Calculated properties

Formula  Space group  Theory  Remark  Magnetic moment [μB per atom]
P4SZn3  Pna2_1  r²SCANh  -  0.00
DyMgSn  I4/mmm  DFT (r2SCAN)  4f moments left out  0.00